Computed values

The point defect Ge<sub>Ti</sub> in 1T-titanium disulfide (1 of 9 replaced) was studied in rVV10, where its ΔE<sub>sub</sub> equals 3.92 eV.